First-principles data

NbMo2CrN4 (P-6m2), Mn substituting for Cr, 1 in 4
functional: PBEsol
remark: doubtful
lattice parameter a: 2.820 Å
cell length c: 11.06 Å
mean dopant–neighbour distance over the 6 closest atoms: 2.050 Å
lattice volume change on a per-atom basis: 0.014 %